Relaxed structures from a DFT study of Rh on Al's site in YAl3N4 (Cm)

They can include metastable forms and reference structures, such as a clean host or a free molecule. Learned potentials proposed many of the starting structures, and made any amorphous part.

A periodic cell (Al53N72RhY18, charge -3, atomic moments summing to 0.8 μB), relaxed in r2SCAN with forces of up to 0.16 eV/Å left:
144
Lattice="-6.4205 -3.2708 -10.0826 -5.9223 -11.4476 0.0128 -11.8446 6.5415 0.0256" pbc="T T T"
Y -12.401 -11.433 -10.058
Y -18.145 -9.83 -10.008
Y -12.376 -8.188 -10.046
Y -18.112 -6.617 -9.965
N -15.179 -10.148 -8.914
N -15.219 -6.204 -8.824
N -12.209 -13.081 -8.732
N -12.142 -9.818 -8.707
N -18.278 -8.234 -8.656
N -12.139 -6.546 -8.733
N -18.094 -4.914 -8.691
N -12.218 -3.301 -8.74
N -18.118 -1.652 -8.739
N -12.253 -0.076 -8.724
N -18.123 1.621 -8.722
N -21.429 -8.176 -8.563
N -9.497 -8.185 -8.604
N -21.358 -4.915 -8.579
N -9.513 -4.917 -8.605
N -15.449 -3.202 -8.639
N -9.547 -1.688 -8.608
N -15.473 0.006 -8.617
Al -10.464 -9.819 -7.985
Al -22.348 -6.536 -7.955
Al -10.467 -6.548 -7.991
Al -16.338 -4.893 -8.023
Al -10.513 -3.287 -8.001
Al -16.409 -1.625 -7.999
Al -10.524 0.066 -7.974
Al -16.418 1.633 -7.967
Al -13.714 -9.828 -7.66
Rh -16.387 -8.862 -7.721
Al -13.704 -6.522 -7.695
Al -19.598 -4.914 -7.611
Al -7.758 -4.909 -7.643
Al -13.705 -3.292 -7.632
Al -19.587 -1.641 -7.62
Al -7.787 -1.638 -7.648
Al -13.715 -0.036 -7.611
Al -19.669 -8.19 -7.542
N -13.496 -8.154 -6.694
N -7.618 -6.548 -6.661
N -7.629 -3.281 -6.659
N -13.539 -11.47 -6.641
N -19.549 -6.497 -6.578
N -13.56 -4.918 -6.628
N -19.458 -3.266 -6.634
N -13.612 -1.689 -6.618
N -13.663 1.572 -6.603
N -11.035 -9.82 -6.119
N -11.031 -6.54 -6.123
N -16.953 -4.899 -6.112
N -11.083 -3.309 -6.13
N -16.975 -1.629 -6.123
N -5.145 -1.636 -6.137
N -11.161 -0.118 -6.069
N -16.988 1.635 -6.104
N -17.236 -8.15 -5.817
Al -11.984 1.596 -5.668
Al -11.955 -11.44 -5.619
Al -11.942 -8.174 -5.631
Al -17.926 -6.5 -5.55
Al -11.953 -4.93 -5.611
Al -17.846 -3.28 -5.616
Al -6.029 -3.266 -5.631
Al -11.994 -1.701 -5.582
Al -17.861 -0.002 -5.602
Y -15.151 -8.149 -5.198
Y -9.111 -9.834 -5.054
Y -9.113 -6.529 -5.053
Y -9.149 -3.231 -5.076
Y -9.196 0.072 -5.129
Y -15.032 -4.915 -4.999
Y -15.069 -1.651 -4.988
Y -3.251 -1.633 -5.002
Y -15.083 1.621 -4.959
N -8.993 -1.572 -3.766
N -9.004 1.7 -3.753
N -8.983 -11.435 -3.66
N -8.966 -8.186 -3.743
N -14.895 -6.576 -3.694
N -8.961 -4.869 -3.741
N -12.205 -8.173 -3.583
N -6.3 -6.546 -3.597
N -12.235 -4.914 -3.571
N -18.13 -3.288 -3.571
N -14.884 -3.279 -3.632
N -6.298 -3.242 -3.604
N -14.918 -0.028 -3.632
N -6.295 0.036 -3.607
N -14.913 3.275 -3.636
N -18.179 -6.504 -3.469
N -12.258 -1.66 -3.537
N -12.282 1.602 -3.483
Al -7.254 -8.21 -3.001
Al -7.261 -4.876 -2.985
Al -7.285 -1.573 -3.024
Al -7.304 1.679 -3.004
Al -13.192 -6.564 -2.936
Al -19.128 -4.908 -2.891
Al -13.176 -3.282 -2.88
Al -13.206 -0.012 -2.899
Al -13.198 3.266 -2.92
Al -10.45 -8.171 -2.615
Al -16.369 -6.545 -2.571
Al -10.447 -4.892 -2.615
Al -4.551 -3.256 -2.558
Al -10.456 -1.622 -2.613
Al -4.555 0.026 -2.584
Al -10.477 1.658 -2.62
Al -16.37 -3.286 -2.536
Al -16.393 -0.017 -2.525
N -10.313 -6.528 -1.671
N -10.33 -9.788 -1.6
N -16.205 -4.914 -1.556
N -4.439 -4.907 -1.579
N -10.32 -3.257 -1.648
N -4.439 -1.61 -1.578
N -10.344 0.017 -1.624
N -10.328 3.278 -1.592
N -16.27 -1.657 -1.532
N -7.811 -8.231 -1.201
N -7.815 -4.879 -1.16
N -7.832 -1.563 -1.212
N -1.912 0.002 -1.064
N -7.842 1.656 -1.125
N -13.702 -6.55 -1.048
N -13.684 -3.271 -1
N -13.779 -0.011 -1.027
N -13.783 3.273 -1.04
Al -8.685 -6.568 -0.684
Al -8.727 -9.802 -0.561
Al -2.814 -4.911 -0.552
Al -8.694 -3.209 -0.626
Al -8.728 0.026 -0.622
Al -8.706 3.286 -0.574
Al -14.576 -4.915 -0.505
Al -14.635 -1.663 -0.508
Al -2.819 -1.627 -0.55
Y -17.724 -4.907 0.033
Y -5.997 -1.665 0.001
Y -11.82 -0.036 0.009
Y -5.923 1.61 -0.014
Y -11.832 3.262 0.005

A periodic cell (Al53N72RhY18, charge -1, atomic moments summing to 2.6 μB), relaxed in r2SCAN:
144
Lattice="-6.4205 -3.2708 -10.0826 -5.9223 -11.4476 0.0128 -11.8446 6.5415 0.0256" pbc="T T T"
Y -12.343 -8.178 -10.056
Y -18.218 -9.801 -10.039
Y -24.156 -8.178 -10.043
Y -18.206 -6.555 -10.026
N -12.211 -13.08 -8.722
N -15.311 -10.033 -8.715
N -12.163 -9.819 -8.728
N -18.32 -8.183 -8.705
N -12.16 -6.536 -8.728
N -15.304 -6.321 -8.717
N -18.114 -4.903 -8.689
N -12.203 -3.27 -8.729
N -18.118 -1.638 -8.714
N -12.206 -0.003 -8.709
N -18.132 1.626 -8.713
N -21.428 -8.177 -8.568
N -9.513 -8.182 -8.606
N -21.37 -4.912 -8.58
N -9.523 -4.913 -8.605
N -15.445 -3.229 -8.611
N -9.533 -1.674 -8.611
N -15.458 0.008 -8.608
Al -10.476 -9.816 -7.984
Rh -16.316 -8.175 -8.008
Al -10.475 -6.545 -7.982
Al -16.388 -4.876 -7.984
Al -10.497 -3.285 -7.988
Al -16.41 -1.622 -7.978
Al -10.482 -0.029 -7.999
Al -16.429 1.632 -7.965
Al -22.353 -6.537 -7.949
Al -13.668 -9.841 -7.644
Al -13.663 -6.514 -7.641
Al -19.608 -4.909 -7.594
Al -7.763 -4.91 -7.628
Al -13.683 -3.267 -7.616
Al -19.597 -1.639 -7.603
Al -7.77 -1.641 -7.629
Al -13.697 0.003 -7.609
Al -19.689 -8.177 -7.541
N -13.54 -8.178 -6.676
N -13.555 -11.458 -6.622
N -19.542 -6.51 -6.574
N -7.638 -6.547 -6.642
N -13.549 -4.896 -6.619
N -19.473 -3.266 -6.616
N -7.642 -3.276 -6.643
N -13.563 -1.639 -6.628
N -13.631 1.606 -6.587
N -11.053 -9.815 -6.118
N -11.055 -6.54 -6.116
N -16.976 -4.91 -6.1
N -11.061 -3.271 -6.119
N -16.974 -1.633 -6.105
N -5.154 -1.636 -6.126
N -11.076 0.003 -6.119
N -17.003 1.632 -6.103
N -17.156 -8.179 -5.922
Al -11.952 -11.443 -5.601
Al -11.951 -8.177 -5.613
Al -17.922 -6.524 -5.552
Al -6.028 -6.549 -5.615
Al -11.943 -4.905 -5.596
Al -17.858 -3.275 -5.593
Al -6.035 -3.271 -5.618
Al -11.949 -1.635 -5.605
Al -12.009 1.619 -5.566
Y -15.127 -8.17 -5.122
Y -9.128 -9.824 -5.035
Y -9.133 -6.547 -5.031
Y -15.047 -4.911 -5.011
Y -9.137 -3.265 -5.034
Y -15.048 -1.646 -5.008
Y -3.251 -1.632 -5.002
Y -9.146 0.019 -5.044
Y -15.102 1.623 -4.973
N -8.988 -11.437 -3.657
N -8.978 -8.189 -3.697
N -14.905 -6.574 -3.697
N -8.97 -4.905 -3.696
N -14.893 -3.278 -3.657
N -8.984 -1.619 -3.705
N -8.995 1.674 -3.72
N -12.22 -8.178 -3.568
N -6.307 -6.549 -3.574
N -12.233 -4.911 -3.561
N -6.308 -3.265 -3.576
N -12.237 -1.638 -3.558
N -14.911 -0.023 -3.646
N -6.312 0.016 -3.583
N -14.911 3.267 -3.645
N -18.178 -6.523 -3.499
N -18.146 -3.281 -3.55
N -12.264 1.614 -3.514
Al -7.269 -8.196 -2.962
Al -7.275 -1.614 -2.97
Al -7.293 1.661 -2.97
Al -13.202 -6.559 -2.941
Al -19.127 -4.906 -2.896
Al -7.271 -4.906 -2.948
Al -13.187 -3.276 -2.915
Al -13.206 -0.01 -2.909
Al -13.205 3.268 -2.915
Al -10.461 -8.178 -2.582
Al -16.381 -6.547 -2.57
Al -10.455 -4.907 -2.583
Al -16.376 -3.283 -2.552
Al -4.549 -3.271 -2.565
Al -10.463 -1.63 -2.585
Al -4.555 0.012 -2.574
Al -10.469 1.648 -2.59
Al -16.392 -0.018 -2.542
N -10.344 -9.806 -1.579
N -10.323 -6.541 -1.613
N -16.233 -4.916 -1.571
N -4.426 -4.915 -1.59
N -10.327 -3.268 -1.616
N -16.259 -1.653 -1.559
N -4.426 -1.629 -1.589
N -10.341 0.008 -1.601
N -10.341 3.274 -1.589
N -7.827 -8.209 -1.12
N -13.74 -6.55 -1.063
N -7.831 -4.905 -1.091
N -7.83 -1.6 -1.13
N -1.914 -0.005 -1.067
N -7.847 1.648 -1.097
N -13.733 -3.267 -1.042
N -13.768 -0.009 -1.04
N -13.777 3.266 -1.045
Al -8.728 -9.819 -0.557
Al -8.709 -6.573 -0.593
Al -2.81 -4.914 -0.56
Al -8.709 -3.237 -0.597
Al -2.811 -1.635 -0.558
Al -8.727 0.015 -0.583
Al -8.726 3.281 -0.568
Al -14.616 -4.91 -0.526
Al -14.644 -1.649 -0.528
Y -5.932 -8.178 0.012
Y -5.941 -1.635 0.011
Y -11.828 -0.011 0.026
Y -5.929 1.643 0.009
Y -11.838 3.265 0.019

A periodic cell (Al53N72RhY18, charge +1, atomic moments summing to 0.8 μB), relaxed in r2SCAN:
144
Lattice="-6.4205 -3.2708 -10.0826 -5.9223 -11.4476 0.0128 -11.8446 6.5415 0.0256" pbc="T T T"
Y -18.241 -9.769 -10.023
Y -18.234 -6.579 -10.017
N -12.186 -13.086 -8.73
N -15.353 -9.882 -8.68
N -12.171 -9.811 -8.741
N -15.35 -6.469 -8.678
N -12.168 -6.537 -8.74
N -18.113 -4.937 -8.704
N -12.193 -3.256 -8.732
N -18.112 -1.648 -8.715
N -12.198 0.036 -8.722
N -18.107 1.638 -8.716
N -21.332 -8.176 -8.57
N -9.516 -8.176 -8.613
N -21.363 -4.904 -8.586
N -9.52 -4.901 -8.616
N -15.445 -3.273 -8.605
N -9.527 -1.629 -8.617
N -15.447 -0.005 -8.607
N -18.081 -8.177 -8.53
Al -10.477 -9.806 -7.995
Al -22.328 -6.533 -7.957
Al -10.472 -6.541 -7.995
Al -16.415 -4.872 -7.958
Al -10.488 -3.274 -7.99
Al -16.412 -1.633 -7.973
Al -10.5 -0.031 -7.975
Al -16.406 1.63 -7.969
Rh -16.266 -8.175 -7.909
Al -13.619 -9.832 -7.613
Al -13.615 -6.517 -7.61
Al -19.615 -4.9 -7.6
Al -7.75 -4.905 -7.636
Al -13.673 -3.266 -7.62
Al -19.597 -1.636 -7.609
Al -7.75 -1.639 -7.635
Al -13.698 -0.004 -7.614
Al -19.638 -8.176 -7.483
N -13.609 -8.175 -6.663
N -7.639 -6.543 -6.651
N -7.639 -3.269 -6.653
N -13.559 -11.452 -6.634
N -19.521 -6.508 -6.578
N -13.555 -4.896 -6.629
N -19.475 -3.268 -6.619
N -13.554 -1.636 -6.635
N -13.604 1.603 -6.591
N -11.082 -9.802 -6.128
N -11.083 -6.547 -6.127
N -16.975 -4.908 -6.096
N -11.055 -3.27 -6.121
N -16.973 -1.635 -6.105
N -5.148 -1.632 -6.137
N -11.063 0.004 -6.114
N -16.994 1.635 -6.112
N -17.127 -8.175 -5.986
Al -11.95 -11.447 -5.603
Al -11.966 -8.174 -5.598
Al -6.028 -6.545 -5.623
Al -11.943 -4.899 -5.599
Al -17.866 -3.262 -5.586
Al -6.03 -3.27 -5.628
Al -11.946 -1.643 -5.6
Al -12.004 1.59 -5.551
Al -17.923 -6.492 -5.538
Y -9.144 -9.808 -5.044
Y -15.11 -8.171 -5.029
Y -9.145 -6.542 -5.046
Y -15.041 -4.904 -5.003
Y -9.128 -3.272 -5.035
Y -15.045 -1.641 -5.012
Y -3.251 -1.627 -5.008
Y -9.129 0 -5.029
Y -15.099 1.627 -4.981
N -8.995 -11.425 -3.676
N -8.993 -8.174 -3.692
N -14.908 -6.552 -3.667
N -8.996 -4.912 -3.688
N -14.898 -3.272 -3.654
N -8.992 -1.637 -3.683
N -14.91 -0.016 -3.655
N -8.995 1.648 -3.696
N -14.91 3.271 -3.656
N -12.244 -8.176 -3.57
N -6.313 -6.546 -3.581
N -12.244 -4.908 -3.565
N -6.317 -3.27 -3.586
N -12.24 -1.636 -3.561
N -6.322 0.006 -3.584
N -18.171 -6.526 -3.522
N -18.156 -3.271 -3.549
N -12.249 1.626 -3.537
Al -7.279 -8.18 -2.965
Al -7.274 -4.91 -2.971
Al -7.276 -1.63 -2.962
Al -7.288 1.642 -2.954
Al -13.2 -6.547 -2.928
Al -19.137 -4.892 -2.91
Al -13.193 -3.27 -2.918
Al -13.209 -0.008 -2.915
Al -13.209 3.272 -2.919
Al -10.481 -8.18 -2.586
Al -16.391 -6.538 -2.553
Al -10.488 -4.908 -2.592
Al -16.388 -3.271 -2.556
Al -4.552 -3.271 -2.58
Al -10.48 -1.631 -2.581
Al -16.393 -0.011 -2.551
Al -4.557 0.011 -2.584
Al -10.469 1.637 -2.57
N -10.36 -9.804 -1.588
N -10.37 -6.542 -1.589
N -16.253 -4.906 -1.566
N -4.426 -4.91 -1.6
N -10.368 -3.272 -1.589
N -16.259 -1.645 -1.565
N -4.429 -1.63 -1.607
N -10.349 0 -1.592
N -10.343 3.274 -1.587
N -7.846 -8.182 -1.102
N -7.844 -4.906 -1.111
N -7.842 -1.627 -1.099
N -13.767 -0.003 -1.051
N -1.933 0.008 -1.085
N -7.849 1.637 -1.085
N -13.771 3.273 -1.055
N -13.736 -6.54 -1.046
N -13.73 -3.275 -1.036
Al -8.742 -9.808 -0.57
Al -8.721 -6.546 -0.639
Al -2.811 -4.907 -0.571
Al -8.718 -3.264 -0.639
Al -2.814 -1.633 -0.575
Al -8.734 0.003 -0.576
Al -8.73 3.274 -0.561
Al -14.646 -4.906 -0.543
Al -14.646 -1.64 -0.537
Y -5.924 -8.182 0.003
Y -17.768 -4.908 0.03
Y -5.927 -4.903 0.002
Y -5.922 -1.625 0.005
Y -11.838 -0.017 0.026
Y -5.929 1.657 0.01
Y -11.841 3.267 0.026

A periodic cell (Al26N36RhY9, charge +2), relaxed in r2SCAN with forces of up to 0.20 eV/Å left:
72
Lattice="0 -9.8123 0 9.1326 0 5.0285 -8.6343 -4.9061 5.0669" pbc="T T T"
Y 0.017 -6.538 0.01
N 0.161 -8.193 1.339
N 0.16 -1.627 1.337
N 0.144 -4.907 1.359
Al 1.871 -8.178 2.069
Al 1.865 -4.908 2.064
Al 1.87 -1.637 2.068
Al -1.336 -8.19 2.439
Al -1.362 -4.909 2.427
Al -1.336 -1.627 2.439
Al 4.566 -9.811 2.541
N -1.221 -9.815 3.426
N 4.687 -8.151 3.434
N -1.25 -6.549 3.432
N 4.716 -4.905 3.413
N -1.251 -3.272 3.433
N 4.685 -1.657 3.437
N 7.124 -9.814 3.942
N 1.277 -8.18 3.942
N 1.286 -4.908 3.937
N 1.272 -1.636 3.939
N -4.622 -9.813 3.956
N -4.632 -6.539 3.973
N -4.633 -3.278 3.971
Al 0.405 -6.545 4.341
Al 0.403 -3.274 4.342
Al 0.386 -9.814 4.446
Al -5.506 -11.436 4.491
Al -5.508 -8.191 4.493
Al 6.277 -8.109 4.467
Al -5.52 -4.908 4.501
Al 6.312 -4.907 4.467
Al 6.276 -1.705 4.47
Y -2.706 -9.805 5.036
Y 9.096 -9.818 5.024
Y 3.22 -4.912 5.032
Y -8.619 -8.183 5.073
Y 3.192 -8.173 5.054
Y -2.716 -6.516 5.063
Y -2.719 -3.283 5.062
Y 3.185 -1.648 5.054
N -2.565 -11.462 6.382
N 3.359 -9.817 6.379
N -2.568 -8.149 6.382
N 3.378 -6.537 6.388
N 3.379 -3.284 6.385
N -5.815 -11.446 6.513
N 0.102 -9.811 6.513
N -5.815 -8.181 6.515
N 6.037 -8.182 6.474
N 0.165 -6.592 6.533
N -5.757 -4.908 6.53
N -2.492 -4.9 6.536
N 6.028 -4.909 6.49
N 0.168 -3.22 6.527
N 6.037 -1.635 6.476
Al 5.065 -9.815 7.113
Al 5.081 -6.541 7.124
Rh -0.689 -4.906 7.141
Al 5.081 -3.278 7.124
Al -0.893 -11.387 7.167
Al -0.896 -8.236 7.168
Al -4.065 -11.436 7.495
Al 1.896 -9.814 7.505
Al -4.065 -8.186 7.496
Al 1.979 -6.561 7.56
Al 1.98 -3.254 7.559
N 2.016 -11.437 8.497
N 2.015 -8.191 8.496
N 1.985 -4.908 8.494
N -1.423 -11.438 9.011
N -1.425 -8.187 9.012

A periodic cell (Al53N72RhY18, charge +2), relaxed in r2SCAN:
144
Lattice="-6.4205 -3.2708 -10.0826 -5.9223 -11.4476 0.0128 -11.8446 6.5415 0.0256" pbc="T T T"
Y -18.266 -9.781 -10.034
Y -18.264 -6.565 -10.031
N -12.175 -13.085 -8.728
N -12.172 -9.811 -8.738
N -12.169 -6.536 -8.734
N -18.111 -4.929 -8.715
N -12.184 -3.257 -8.724
N -18.109 -1.643 -8.716
N -12.191 0.033 -8.727
N -18.098 1.642 -8.716
N -15.382 -9.854 -8.574
N -21.312 -8.175 -8.581
N -18.027 -8.175 -8.555
N -9.516 -8.174 -8.616
N -15.381 -6.492 -8.574
N -21.358 -4.901 -8.591
N -9.514 -4.9 -8.619
N -15.44 -3.273 -8.598
N -9.518 -1.626 -8.611
N -15.439 -0.003 -8.607
Al -10.469 -9.805 -7.994
Al -22.318 -6.532 -7.958
Al -10.463 -6.538 -7.994
Al -10.479 -3.278 -7.983
Al -16.412 -1.625 -7.971
Al -10.514 -0.068 -7.953
Al -16.399 1.631 -7.972
Rh -16.224 -8.174 -7.947
Al -16.437 -4.832 -7.941
Al -13.564 -9.835 -7.555
Al -13.563 -6.512 -7.555
Al -19.614 -4.892 -7.608
Al -7.742 -4.903 -7.635
Al -13.664 -3.262 -7.613
Al -19.594 -1.631 -7.61
Al -7.734 -1.641 -7.629
Al -13.694 -0.008 -7.62
Al -19.623 -8.175 -7.505
N -7.634 -6.539 -6.651
N -13.54 -11.463 -6.614
N -13.571 -8.173 -6.635
N -19.49 -6.517 -6.604
N -13.54 -4.885 -6.611
N -19.475 -3.267 -6.621
N -7.627 -3.27 -6.65
N -13.547 -1.631 -6.632
N -13.57 1.616 -6.614
N -11.077 -9.806 -6.125
N -17.044 -8.173 -6.08
N -11.075 -6.541 -6.122
N -16.974 -4.888 -6.095
N -11.04 -3.268 -6.112
N -16.974 -1.63 -6.106
N -5.126 -1.636 -6.133
N -11.053 -0.01 -6.108
N -16.979 1.636 -6.112
Al -11.931 -11.458 -5.586
Al -11.937 -8.174 -5.575
Al -17.903 -6.47 -5.564
Al -6.022 -6.539 -5.625
Al -11.929 -4.89 -5.585
Al -6.015 -3.271 -5.627
Al -17.87 -3.248 -5.58
Al -11.943 -1.651 -5.59
Al -11.982 1.572 -5.574
Y -9.137 -9.804 -5.039
Y -15.066 -8.175 -5.011
Y -9.133 -6.537 -5.041
Y -15.039 -4.896 -4.999
Y -9.11 -3.273 -5.028
Y -15.047 -1.633 -5.014
Y -3.22 -1.628 -5.021
Y -9.117 -0.01 -5.017
Y -15.076 1.632 -4.999
N -8.989 -11.43 -3.682
N -8.994 -8.169 -3.682
N -14.904 -6.548 -3.669
N -8.998 -4.911 -3.673
N -14.902 -3.264 -3.657
N -8.987 -1.643 -3.664
N -14.908 -0.004 -3.663
N -8.985 1.641 -3.691
N -14.907 3.271 -3.665
N -12.244 -8.177 -3.564
N -18.157 -6.536 -3.558
N -6.316 -6.541 -3.58
N -12.246 -4.903 -3.56
N -6.317 -3.271 -3.581
N -12.24 -1.633 -3.561
N -6.316 0 -3.573
N -12.232 1.639 -3.571
N -18.159 -3.264 -3.549
Al -7.277 -8.175 -2.963
Al -7.268 -4.908 -2.974
Al -7.268 -1.634 -2.954
Al -13.199 -6.544 -2.928
Al -19.131 -4.889 -2.919
Al -13.2 -3.264 -2.923
Al -13.208 -0.003 -2.927
Al -7.281 1.633 -2.945
Al -13.205 3.273 -2.93
Al -10.485 -8.186 -2.584
Al -16.388 -6.539 -2.558
Al -10.502 -4.905 -2.595
Al -16.391 -3.264 -2.559
Al -4.548 -3.27 -2.585
Al -10.488 -1.626 -2.581
Al -16.392 -0.002 -2.556
Al -4.547 0.005 -2.584
Al -10.463 1.638 -2.572
N -10.357 -9.808 -1.586
N -10.386 -6.541 -1.585
N -16.264 -4.905 -1.575
N -4.429 -4.905 -1.601
N -10.383 -3.271 -1.583
N -16.265 -1.636 -1.57
N -4.426 -1.633 -1.607
N -10.351 0.002 -1.591
N -10.345 3.274 -1.593
N -7.854 -8.171 -1.085
N -13.748 -6.54 -1.054
N -7.854 -4.905 -1.098
N -7.847 -1.637 -1.076
N -13.767 0.004 -1.064
N -1.929 0.009 -1.093
N -7.849 1.633 -1.08
N -13.764 3.274 -1.066
N -13.746 -3.271 -1.048
Al -8.73 -6.542 -0.685
Al -8.727 -3.266 -0.682
Al -8.742 -9.812 -0.567
Al -14.656 -4.904 -0.556
Al -2.811 -4.901 -0.578
Al -2.809 -1.633 -0.581
Al -8.739 0.005 -0.567
Al -8.734 3.271 -0.564
Al -14.651 -1.631 -0.548
Y -5.926 -11.449 0.005
Y -5.919 -8.182 0.005
Y -5.923 -4.901 0.005
Y -5.91 -1.624 0.01
Y -11.847 -0.004 0.019
Y -5.928 1.65 0.01
Y -11.84 3.272 0.025

A periodic cell (Al26N36RhY9, charge -3, atomic moments summing to 0.9 μB), relaxed in r2SCAN with forces of up to 0.23 eV/Å left:
72
Lattice="0 -9.8123 0 9.1326 0 5.0285 -8.6343 -4.9061 5.0669" pbc="T T T"
N 0.074 -8.197 1.274
N 0.163 -4.927 1.294
N 0.074 -1.626 1.264
N 2.595 -9.81 1.579
Al 1.758 -1.615 2.045
Al 1.756 -8.195 2.061
Al 1.86 -4.918 2.053
Al -1.369 -8.183 2.415
Al -1.33 -4.922 2.408
Al -1.37 -1.631 2.405
Al 4.354 -9.819 2.478
N -1.198 -3.284 3.347
N -1.238 -9.816 3.437
N 4.672 -8.18 3.446
N -1.183 -6.541 3.381
N 4.671 -4.913 3.443
N 4.637 -1.645 3.471
N 1.271 -8.19 3.908
N 1.32 -4.906 3.902
N 1.261 -1.604 3.866
N -4.461 -12.978 3.983
N -4.651 -9.816 3.951
N -4.434 -6.667 3.988
N 7.103 -9.859 4.063
Al 0.382 -9.81 4.44
Al 6.307 -8.22 4.433
Al 0.426 -6.555 4.432
Al 0.418 -3.246 4.367
Al -5.466 -11.473 4.47
Al -5.468 -8.155 4.467
Al 6.3 -4.921 4.46
Al 6.279 -1.64 4.472
Al -5.154 -4.913 4.729
Y -2.749 -9.788 5.043
Y 3.172 -8.165 5.053
Y 3.208 -4.914 5.08
Y 3.116 -1.682 5.074
Y -2.469 -6.486 5.209
Y -2.491 -3.298 5.175
N -3.549 -4.897 5.947
N 0.282 -12.68 6.252
N -2.585 -11.393 6.429
N 3.35 -9.823 6.364
N 0.207 -6.813 6.376
N 3.405 -6.553 6.402
N 3.421 -3.291 6.413
N -5.837 -11.464 6.518
N 0.122 -9.793 6.53
N -5.843 -8.171 6.513
N -2.586 -8.204 6.456
N 6.01 -8.193 6.501
N 6.045 -4.923 6.485
N 6.008 -1.641 6.51
Rh -0.275 -4.705 7.042
Al -0.844 -11.395 7.117
Al 5.056 -9.824 7.11
Al -0.848 -8.211 7.146
Al 5.104 -6.571 7.174
Al 5.11 -3.265 7.178
Al -4.077 -11.465 7.51
Al 1.898 -9.812 7.51
Al -4.09 -8.165 7.52
Al 1.903 -6.491 7.508
Al 1.93 -3.34 7.529
N 2.046 -11.459 8.486
N 2.035 -8.169 8.489
N 2.305 -4.933 8.612
N -1.442 -11.447 8.998
N -1.446 -8.198 9.02
Y 0.532 -4.908 9.937
Y 0.501 -11.473 10.043
Y 0.502 -8.181 10.06

A periodic cell (Al26N36RhY9, charge -3, atomic moments summing to 0.9 μB), relaxed in r2SCAN with forces of up to 0.12 eV/Å left:
72
Lattice="0 -9.8123 0 9.1326 0 5.0285 -8.6343 -4.9061 5.0669" pbc="T T T"
N 0.09 -8.18 1.275
N 0.187 -4.912 1.291
N 0.092 -1.647 1.276
N 2.591 -9.819 1.555
Al 1.777 -8.197 2.048
Al 1.889 -4.913 2.039
Al 1.778 -1.629 2.049
Al -1.36 -8.183 2.408
Al -1.309 -4.915 2.401
Al -1.358 -1.648 2.408
Al 4.35 -9.82 2.483
N -1.223 -9.822 3.426
N -1.168 -6.538 3.364
N 4.71 -4.915 3.417
N -1.169 -3.293 3.367
N 4.671 -8.177 3.462
N 4.672 -1.65 3.462
N -4.632 -9.819 3.944
N 1.281 -8.208 3.872
N 1.353 -4.912 3.893
N 1.279 -1.622 3.875
N -4.43 -12.98 3.98
N -4.429 -6.661 3.982
N 7.103 -9.816 4.17
Al 0.401 -9.82 4.423
Al 0.452 -6.564 4.388
Al 6.333 -4.914 4.441
Al 0.45 -3.266 4.395
Al -5.446 -11.482 4.452
Al -5.448 -8.158 4.451
Al 6.307 -8.193 4.474
Al 6.309 -1.631 4.472
Al -5.137 -4.914 4.709
Y -2.722 -9.822 5.037
Y 3.147 -8.159 5.062
Y 3.251 -4.917 5.056
Y 3.148 -1.672 5.061
Y -2.441 -6.489 5.201
Y -2.447 -3.341 5.2
N -3.568 -4.917 5.947
N 0.29 -12.841 6.296
N 0.291 -6.809 6.283
N -2.543 -11.426 6.437
N 3.375 -9.823 6.362
N -2.545 -8.218 6.435
N 3.425 -6.538 6.4
N 3.427 -3.293 6.399
N -5.811 -11.467 6.503
N 0.147 -9.82 6.514
N -5.811 -8.171 6.504
N 6.017 -8.175 6.509
N 6.062 -4.915 6.476
N 6.022 -1.652 6.507
Al -0.794 -11.448 7.113
Al 5.081 -9.821 7.105
Al -0.796 -8.192 7.11
Al 5.116 -6.565 7.175
Al 5.118 -3.263 7.173
Rh -0.57 -4.933 7.287
Al -4.052 -11.477 7.503
Al 1.917 -9.823 7.5
Al -4.052 -8.165 7.503
Al 1.903 -6.486 7.492
Al 1.908 -3.344 7.493
N 2.057 -11.473 8.466
N 2.055 -8.172 8.463
N 2.3 -4.916 8.567
N -1.419 -11.449 8.998
N -1.42 -8.191 8.997
Y 0.527 -11.458 10.039
Y 0.525 -8.182 10.037
Y 0.583 -4.911 9.97

A periodic cell (Al26N36RhY9, charge +2), relaxed in HSE06 with forces of up to 0.27 eV/Å left:
72
Lattice="0 -9.8123 0 9.1326 0 5.0285 -8.6343 -4.9061 5.0669" pbc="T T T"
N 0.121 -8.26 1.228
N 0.117 -1.559 1.228
N 0.125 -4.908 1.367
Al 1.833 -8.192 2.009
Al 1.83 -1.622 2.008
Al 1.852 -4.906 2.066
Al -1.333 -8.191 2.422
Al -1.375 -4.908 2.443
Al -1.334 -1.623 2.423
Al 4.41 -9.812 2.69
N -1.243 -9.813 3.405
N 4.726 -4.905 3.38
N 4.589 -8.106 3.454
N -1.294 -6.564 3.464
N -1.296 -3.254 3.466
N 4.585 -1.703 3.458
N 1.259 -8.194 3.845
N 1.253 -1.618 3.842
N -4.601 -9.811 3.946
N 6.738 -9.814 3.889
N 1.32 -4.906 3.934
N -4.524 -6.523 4.042
N -4.528 -3.288 4.042
Al 0.402 -6.562 4.342
Al 0.399 -3.254 4.341
Al 0.377 -9.812 4.377
Al 6.337 -4.906 4.429
Al -5.466 -11.447 4.49
Al -5.466 -8.175 4.49
Al 6.172 -8.039 4.521
Al -5.491 -4.908 4.51
Al 6.17 -1.774 4.523
Y -2.693 -9.811 5.02
Y 3.263 -4.91 5.046
Y 3.079 -11.497 5.089
Y -8.601 -11.439 5.061
Y -8.601 -8.19 5.059
Y 3.088 -8.138 5.087
Y -2.625 -6.412 5.214
Y -2.634 -3.395 5.215
N 3.363 -9.817 6.34
N -2.559 -11.502 6.361
N -2.562 -8.118 6.362
N 0.281 -6.704 6.369
N 3.43 -6.52 6.418
N 3.431 -3.3 6.418
N 0.286 -3.11 6.369
N -5.84 -11.444 6.483
N 0.116 -9.811 6.496
N -5.84 -8.181 6.482
N 6.034 -8.17 6.48
N -5.717 -4.908 6.53
N 6.051 -4.907 6.471
N 6.035 -1.645 6.482
Rh -0.495 -4.904 6.68
Al -0.836 -11.407 7.121
Al 5.065 -9.814 7.1
Al -0.838 -8.215 7.122
Al 5.126 -6.53 7.172
Al 5.126 -3.284 7.173
Al -4.101 -11.428 7.463
Al 1.928 -9.812 7.513
Al -4.102 -8.194 7.464
Al 1.991 -6.553 7.548
N -2.055 -4.911 7.551
Al 1.994 -3.261 7.551
N 2.047 -11.442 8.497
N 2.047 -8.182 8.495
N 2.012 -4.908 8.544
N -1.409 -11.464 8.983
N -1.411 -8.16 8.984
Y 0.261 -4.909 9.897
